First-principles data

According to PBEsol+DMFT, NbSn2S2Se4 (space group P3m1) (-1.2% biaxial strain in the (0001) plane) has a largest lasting moment of a d shell in the paramagnet of 0.321 μB, a largest instantaneous moment of a d shell of 1.702 μB and a mass enhancement of the quasiparticles of 1.145. At the PBEsol+DMFT level, CoFe2Ni5 (space group Cmmm) shows a largest lasting moment of a d shell in the paramagnet of 2.351 μB and a largest instantaneous moment of a d shell of 2.643 μB. At the PBEsol+DMFT level, MnCu3Zn4 (space group P4/mmm) (+0.75% biaxial strain in the (100) plane) shows a largest lasting moment of a d shell in the paramagnet of 2.663 μB and a largest instantaneous moment of a d shell of 3.008 μB. According to PBEsol+DMFT, C10H10Br2N2Pd (space group C2/m) (-2% biaxial strain in the (100) plane) has a largest lasting moment of a d shell in the paramagnet of 0.017 μB and a largest instantaneous moment of a d shell of 0.819 μB. At the PBEsol+DMFT level, KMn2F7 (space group Cmmm) shows a largest lasting moment of a d shell in the paramagnet of 3.924 μB and a largest instantaneous moment of a d shell of 3.973 μB. At the PBEsol+DMFT level, SrCuO2 (space group Cmmm) shows a largest lasting moment of a d shell in the paramagnet of 0.787 μB and a largest instantaneous moment of a d shell of 0.918 μB. According to PBEsol+DMFT, Ca3Fe2O5Br2 (space group I4/mmm) (on the lattice of Ca3Fe2O5Cl2) has a largest lasting moment of a d shell in the paramagnet of 4.586 μB and a largest instantaneous moment of a d shell of 4.623 μB. At the PBEsol+DMFT level, Ti2GaC (space group R3m) shows a largest lasting moment of a d shell in the paramagnet of 0.059 μB, a largest instantaneous moment of a d shell of 1.562 μB and a mass enhancement of the quasiparticles of 1.101.